rSCAN predicts that ThTlInF6 (#174) (remark: doubtful: it includes the strain energy of another functional's geometry) has a mixing enthalpy with respect to P-62m ThTl2F6 and P-62m ThIn2F6 of -0.357 meV per atom.